Simulation summary

Ag$_{2}$ZnSnS$_{4}$ [I$\bar{4}$2m], Ta replacing Sn ($\mathrm{Ta_{Sn}}$), 1 out of 4 by SOGGA (remark: doubtful) => total spin magnetic moment of the cell 0.482 Bohr magnetons, maximum site-projected spin moment 0.258 Bohr magnetons
Ge$_{2}$SSe$_{3}$ [Cm], As replacing Se ($\mathrm{As_{Se}}$) (site 3 of 3), 16.7% As substitution by r2SCAN+D3(BJ) => total spin magnetic moment of the cell 1 Bohr magnetons, maximum site-projected spin moment 0.445 Bohr magnetons
kyanite (Al2SiO5) [P-1], Mg substituting for Al (site 2 of 4), 1 in 8 by GGA-PBEsol (remark: doubtful) => total spin magnetic moment of the cell 0.445 Bohr magnetons, maximum site-projected spin moment 0.050 Bohr magnetons
fergusonite GdTaO$_{4}$ [C2/c], Cd replacing Gd ($\mathrm{Cd_{Gd}}$), 1 out of 4 by r²SCAN (remark: doubtful: the cell isn't fully relaxed) => total spin magnetic moment of the cell 20 Bohr magnetons, maximum site-projected spin moment 6.926 Bohr magnetons
TlHSnF6 [P1], neutral F vacancy (site 6 of 6), 36-atom cell by optPBE-vdW => total spin magnetic moment of the cell 1.002 Bohr magnetons, maximum site-projected spin moment 0.386 Bohr magnetons
H$_{6}$CoN$_{2}$Cl$_{2}$ [Imma], neutral antisite N on the Cl sublattice ($\mathrm{N_{Cl}}$), cell size N$_{atoms}$ = 44 by MS-PBEl => total spin magnetic moment of the cell 6 Bohr magnetons, maximum site-projected spin moment 1.529 Bohr magnetons
CuO [P42/mmc], Ti substituting for Cu, 1 in 16 by GGA-PBEsol (remark: doubtful: the cells may be in different spin or electronic states, so their differences needn't come from the stated change) => total spin magnetic moment of the cell 0.031 Bohr magnetons
Cd$_{2}$Zn$_{3}$S$_{2}$Se$_{3}$ [Cm], neutral vacancy on the Zn sublattice ($\mathrm{V_{Zn}}$) (next to 3 S and 1 Se), cell size N$_{atoms}$ = 30 by r2SCAN+D3(BJ)-ATM (remark: doubtful: the moment doesn't fit the electron count, so bands are partly filled on this k-mesh) => total spin magnetic moment of the cell 0.875 Bohr magnetons, maximum site-projected spin moment 0.146 Bohr magnetons
GaAl$_{4}$B$_{3}$N$_{8}$ [Cm], neutral vacancy on the Al sublattice ($\mathrm{V_{Al}}$) (site 4 of 4), cell size N$_{atoms}$ = 32 by PBEsol+D3(BJ) (remark: doubtful: the moment doesn't fit the electron count, so bands are partly filled on this k-mesh) => total spin magnetic moment of the cell 1.933 Bohr magnetons, maximum site-projected spin moment 0.725 Bohr magnetons
wurtzite ZnSe [P63mc], C substituting for Se, 1 in 18 by r²SCAN (remark: doubtful: the moment doesn't fit the electron count, so bands are partly filled on this k-mesh) => total spin magnetic moment of the cell 1.185 Bohr magnetons, maximum site-projected spin moment 0.391 Bohr magnetons
Na$_{2}$CdTiO$_{4}$ [I$\bar{4}$], P replacing O ($\mathrm{P_{O}}$), 1 out of 16 by r²SCAN => total spin magnetic moment of the cell 1 Bohr magnetons, maximum site-projected spin moment 0.487 Bohr magnetons
Al3AsSb2 [P63mc], neutral Al-on-As antisite, 48-atom cell by r2SCAN+D4 (remark: doubtful: the moment doesn't fit the electron count, so bands are partly filled on this k-mesh) => total spin magnetic moment of the cell 1.778 Bohr magnetons, maximum site-projected spin moment 0.307 Bohr magnetons
CuSiO3 [Pmma], Se substituting for O (2-fold site), 1 in 18 by rVV10 (remark: not the ground state) => total spin magnetic moment of the cell 6 Bohr magnetons, maximum site-projected spin moment 0.663 Bohr magnetons
Mn$_{2}$Cr$_{3}$AlSe$_{8}$ [R$\bar{3}$m], I replacing Se ($\mathrm{I_{Se}}$) (next to 3 Cr and 1 Mn), 1 out of 16 by vdW-DF-cx (remark: doubtful: the moment doesn't fit the electron count, so bands are partly filled on this k-mesh) => total spin magnetic moment of the cell 38.84 Bohr magnetons, maximum site-projected spin moment 4.533 Bohr magnetons
calcite-type FeBO$_{3}$, neutral O interstitial ($\mathrm{O_{i}}$), cell size N$_{atoms}$ = 40 by LDA => total spin magnetic moment of the cell 0.000 Bohr magnetons, maximum site-projected spin moment 3.474 Bohr magnetons
K3LiIrO4 [C2/c], neutral K vacancy (9-fold site), 36-atom cell by r2SCAN+D3(BJ)-ATM => total spin magnetic moment of the cell 11 Bohr magnetons, maximum site-projected spin moment 1.228 Bohr magnetons
chalcostibite CuSbS$_{2}$ [Pnma], Ti replacing Cu ($\mathrm{Ti_{Cu}}$), 25% Ti substitution by r²SCAN (remark: doubtful) => total spin magnetic moment of the cell 0.425 Bohr magnetons, maximum site-projected spin moment 0.300 Bohr magnetons
ST12 Ge, Cr at a substitutional site ($\mathrm{Cr_{Ge}}$) (site 1 of 2), 1 out of 48 by LDA (remark: doubtful: the run may have ended in a false, metastable or unconverged electronic or spin state) => total spin magnetic moment of the cell 0.000 Bohr magnetons, maximum site-projected spin moment 0.000 Bohr magnetons
BaRuO$_{4}$F [C2/m], neutral vacancy on the F sublattice ($\mathrm{V_{F}}$), cell size N$_{atoms}$ = 28 by r²SCAN => total spin magnetic moment of the cell 5 Bohr magnetons, maximum site-projected spin moment 0.564 Bohr magnetons
rhombohedral Bi$_{2}$Se$_{3}$, Ti replacing Bi ($\mathrm{Ti_{Bi}}$), 1 out of 14 by RS-DDH => total spin magnetic moment of the cell 1 Bohr magnetons
Sn3Ge2SiN8 [R3m], C substituting for N (site 1 of 4), 1 in 32 by r2SCAN+D3(BJ) => total spin magnetic moment of the cell 1 Bohr magnetons, maximum site-projected spin moment 0.305 Bohr magnetons
HfSSe [P1], Sb substituting for Se (site 1 of 5), 1 in 10 by TM (remark: doubtful) => total spin magnetic moment of the cell 0.336 Bohr magnetons, maximum site-projected spin moment 0.070 Bohr magnetons
pseudobrookite MgTi$_{2}$O$_{5}$, Te replacing Mg ($\mathrm{Te_{Mg}}$), 1 out of 6 by TASK => total spin magnetic moment of the cell 2 Bohr magnetons, maximum site-projected spin moment 0.253 Bohr magnetons
Sr$_{7}$TaO$_{8}$ [I4/mmm], pair in the far arrangement by WC (remark: doubtful) => total spin magnetic moment of the cell 0.228 Bohr magnetons, maximum site-projected spin moment 0.129 Bohr magnetons